Calculations on a metal with a share of the trapped electrons at interstitial H (charge -1; with two electrons trapped on metals) in amorphous In-Ga-Zn oxide (In:Ga:Zn = 3:1:1) with HSE06 ΔSCF on r2SCAN geometries (remark: not checked against measurements; a learned potential made the glass; most sites may ionize in a larger cell; some sites aren't minima in HSE06; some sites include a lasting rearrangement of the glass; most sites are probably less stable than at charge +1) yield a 1σ spread of the Zn 2p core-level binding-energy shift over 8 sites where that atom is Zn of 0.21 eV.
Calculations on the metal atom (of those within 4 Å) whose 1s level changes most at interstitial H (charge +1) in a-In–Ga–Zn–O with cation ratio In:Ga:Zn = 5:1:6 with r2SCAN ΔSCF (remark: not checked against measurements; a learned potential made the glass; some sites aren't minima in HSE06; some sites include a lasting rearrangement of the glass) yield a 1σ spread of the Zn 2p core-level binding-energy shift over 17 sites where that atom is Zn of 0.31 eV.